- CsScHf3N5 (space group R3m): r2SCAN+rVV10 shear modulus G 105 GPa, Young's modulus 261 GPa
- Co2Rh (110) surface (space group I4/mmm): r²SCAN surface energy 2.34 J m-2
- CdAlAsTe (space group Pmn21): HSE computed Eg 1.64 eV
- CuHg2AlTe4 (space group Pmn21): HSE computed Eg (direct) 1.01 eV, computed band gap with SOC 0.77 eV